Calculated properties

[WC] PbCd2SSe2 (P-3m1): volume = 24 Å³/atom
[HSE06@PBE] SnS, sheet: calculated band gap = 1.7 eV
[PBEsol] CdS (cadmium sulfide) (P6_3mc) (remark: doubtful): static dielectric constant = 10; vs experimental value: CdS (hexagonal, P63mc): static permittivity 8.9 (single crystal)
[r²SCAN] PbSc2B2O7 (R32), +1% [0001] uniaxial strain: lattice constant a = 5.154 Å, lattice constant c = 26.41 Å, density = 3.531 g/cm³, mean distance to the nearest neighbour = 1.609 Å, shortest distance from Pb to its first shell of neighbours = 2.591 Å, longest distance from Pb to its first shell of neighbours = 2.591 Å
[SevenNet-0+D3(BJ) (machine-learned potential)] hexagonal potassium carbonate, +1.5% [0001] uniaxial strain: energy relative to the unstrained cell = 0.207 meV/atom, uniaxial stress, positive in tension = 0.267 GPa
[r2SCAN+rVV10] NbVO4 (niobium vanadium oxide) (Pmn2_1), +0.75% [010] uniaxial strain: density of states within about 0.4 eV of the Fermi level = 0.361 states/eV per atom, spin polarisation near the Fermi level = 81.22 %, largest spin moment on one atom = 1.744 μB
[PBE] CrAs (chromium arsenide) (P6_3/mmc): density of states within about 0.2 eV of the Fermi level = 0.591 states/eV per atom, mean Fermi velocity = 4.305 10⁵ m/s, spin polarisation near the Fermi level = 29.50 %, largest spin moment on one atom = 2.512 μB; vs experimental value: CrAs (MnP type, Pnma): ordered moment 1.67 μB (for Cr, double helix)
[PBEsol] CuZn2GaS4 (I-42m), +2% uniaxial strain along [001]: mean electron effective mass = 0.15 m_e
[PBE] WRh3 intermetallic (P6_3/mmc): calculated band gap = 0.0 eV
[PBEsol] hcp iridium, at 20 GPa (remark: doubtful): mean Fermi velocity = 5.795 10⁵ m/s
[PBE] SnGeSb4Te8, 2D sheet, +2% uniaxial strain along the shortest lattice vector: ionization energy = 4.8 eV
[mBJ] MgCdZn4O6 (magnesium cadmium zinc oxide) (P2/m), +1.6% biaxial strain parallel to (001), zero out-of-plane strain: mean electron effective mass = 0.30 m_e